First-principles data

TiPtCu (space group P4/nmm, no. 129) | PET-MAD-S 1.6 (machine-learned potential) | elastic constant C44 66.70 GPa | Poisson's ratio (Hill average) 0.368